Calculations on orthorhombic BaSr3Zr2O8 (Amm2) with DFT (r2SCAN) (remark: doubtful) yield a harmonic average of the effective mass of holes over crystal directions of 1.700 mₑ.
Calculations on rhombohedral BiSbSe2Te (R3m) with PBE+D3(BJ) yield a harmonic average of the effective mass of holes over crystal directions of 0.123 mₑ.